* TiNi$_{4}$ (R$\bar{3}$m, #166): HSE06 (remark: doubtful: the cell isn't fully relaxed) magnetic moment 0.67 μB/atom
* FeRhPdGa (F$\bar{4}$3m, #216): WC magnetic moment 0.86 μB/atom